Calculated properties

Calculations on the elementary step cyclo[C(C(C)(CH2))CHCHC(CH2)CHCH]* + O* -> cyclo[C(C(C)(CH))CHCHC(CH2)CHCH]* + OH* on the Ru(0001) surface with harmonic transition-state theory on rev-vdW-DF2 (remark: this method missed its lab check on barriers) yield a log10 of the forward rate coefficient in s⁻¹ per surface site at 200 °C, for unit coverages of the reactants of -3.7, a log10 of the forward rate coefficient in s⁻¹ per surface site at 300 °C, for unit coverages of the reactants of -0.7, a log10 of the forward rate coefficient in s⁻¹ per surface site at 400 °C, for unit coverages of the reactants of 1.4 and a log10 of the reverse reaction rate per site in s⁻¹ at unit coverages and 300 °C of 6.0.

With CCSD(T)//ωB97X-D3(BJ), we obtain for the gas-phase dissociative electron attachment e⁻ + MoMeCl → MoMe⁻ + Cl (remark: not checked against measurements) a thermochemical threshold E_th(0 K) of 3.37 eV.